{"compound": "ZnBeTe2", "space_group": "Pna21", "method": "r²SCAN+rVV10", "calculated band gap [eV]": 2.30}